Computed values

[DFT (PBE)] Li10Be2O7 (No. 2): magnetic moment = 0.00 μB per atom